First-principles data

| Formula | Space group | System | Theory | Enthalpy of formation [eV per atom] |
|---|---|---|---|---|
| ordered Cs0.5Na0.5Au | P4/mmm, no. 123 | - | r²SCAN | -0.29 |
| SnTiSe4 | P2221, no. 17 | superlattice with a 2 + 2 repeat | SevenNet-l3i5 (machine-learned potential) | -0.61 |